La2Ir3Al5 (Ibam) by r2SCAN meta-GGA => compression modulus 125 GPa
MgBe2S3 (Cc), Si on S's site by r2SCAN, against HSE06's band edges => donor level below the CBM 2.27 eV, acceptor level above the VBM 2.78 eV, ionization energy of the deepest defect level, measured from the nearer band edge 1.85 eV
Ba5Bi5O13 (C2) by r2SCAN meta-GGA => net magnetization 0.0 Bohr magnetons per atom
Sr3WO6 (P21/c) by r2SCAN+U, scaled to measurement => E_em(Mn²⁺) from r²SCAN+U 1.99 eV
BeOZr3 (Cmcm) by r2SCAN meta-GGA => theoretical density 6.24 g/cc, ΔE vs. competing phases 8 meV/atom, E_coh per atom 6.01 eV/atom, electronic density of states at the Fermi level N(E_F) 0.77 per eV per atom
CoNbO4 (C2/m) by an optimally tuned hybrid with spin-orbit coupling => computed electronic band gap 1.6 eV
Al8Mn4Nd (I4/mmm) by r2SCAN meta-GGA (remark: 4f moments left out) => net magnetization 0.0 Bohr magnetons per atom
orthorhombic CoLa2O4 by r2SCAN meta-GGA => theoretical density 6.90 g/cc, ΔE vs. competing phases 28 meV/atom, E_coh per atom 6.37 eV/atom
La3RuSr (Cmmm) by r2SCAN meta-GGA => modulus of rigidity (G) 13 GPa, Young's modulus 35 GPa
Al32N31P (P-43m) by HSE06 hybrid DFT => computed electronic band gap 3.4 eV
PbNd4Te3 (I4/mmm) by r2SCAN meta-GGA => modulus of rigidity (G) 32 GPa, Young's modulus 81 GPa
Ge2La2Pd5 (R-3m) by r2SCAN meta-GGA => formation energy per atom -0.7 eV/atom
Hg2Ge2AsP3 (C2), interstitial H by a hydrogen-like model (on r2SCAN's band mass) (remark: a hydrogen-like estimate) => donor level below the CBM 0.00 eV, ionization energy of the deepest defect level, measured from the nearer band edge 0.00 eV
BiO2 (C2/c) by the study of doping limits (r2SCAN+rVV10, against HSE06's band edges) => E_pin(p-type) − E_VBM 0.79 eV
CaCrInS4 (Imma) by r2SCAN meta-GGA => theoretical density 3.49 g/cc, ΔE vs. competing phases 105 meV/atom, E_coh per atom 4.07 eV/atom
Ag18CoN6O18Se5 (P3) by r2SCAN meta-GGA => largest site-resolved magnetic moment 0.39 μ_B, magnetisation μ_0M 0.02 T, E(lowest non-FM order) − E(FM) 48 meV per magnetic atom
Bi2HfMgO6 (R3) by r2SCAN meta-GGA => V/N 14 Å^3/atom
Sc5Te (P4/mmm), (001) surface by r2SCAN+rVV10 => electron work function 3.9 eV
Ba3O5Si (I4/mcm) by r2SCAN, averaged at 300 K, over all directions => average hole effective mass 1.37 m0
(0001) Co2GaGe2 surface (P-3m1) by the study of adsorption in HSE06 (starting from r2SCAN's structures) => H adsorption energy (HSE06) -0.051 eV, ΔE_ads(CO) at the HSE06 level -1.24 eV, HSE06 adsorption energy difference E_ads(H) − E_ads(CO) 1.19 eV
GaLuO3 (P63cm) by a search for surface states (r2SCAN) => computed extent of unoccupied surface states into the band gap 0.00 eV, computed energy by which filled surface states extend into the bandgap 0.15 eV, computed total in-gap energy width of surface states 0.15 eV
Sn3F8 (P21/c), interstitial Fe by the study of a defect in DD-RSH-CAM (in r2SCAN+rVV10's lattice) => DD-RSH-CAM acceptor ionisation energy of the defect, measured from the valence band edge 3.76 eV
ZnBeSi2N4 (Pc), (210) surface by r2SCAN meta-GGA => γ_surf 2.3 J/m^2
CoGe8Ni3 (Pm-3m) by r2SCAN meta-GGA => net magnetization 0.0 Bohr magnetons per atom
Ti2WO6 (P-31m), (11-1) surface by r2SCAN+U+rVV10 => ionization potential (IP) 5.3 eV
Mg3O6W (R3) by r2SCAN meta-GGA => computed smallest valence-to-conduction band separation at the same k-point 3.92 eV
Ag3RbTe2 (C2/m) by r2SCANh => formation energy per atom -0.5 eV/atom
(110) AuSi surface (Cmcm) by r2SCAN meta-GGA => electron work function 4.3 eV
Co7Ni2 (P-31m) by r2SCAN meta-GGA => formation energy per atom 0.0 eV/atom
realgar (As4S4) (P21/c), Pb on As's site by the study of a defect (r2SCAN+rVV10, against HSE06's band edges) => E_f(defect) at E_F = (E_V + E_C)/2 for the most favorable chemical potentials 1.06 eV
(11-20) HfNi2Sb surface (P63/mmc), slab: large by BEEF-vdW, on RPBE's structures => C adsorption energy (BEEF-vdW) 1.87 eV
Be32ISe31 (P-43m) by r2SCAN meta-GGA => formation energy per atom -0.9 eV/atom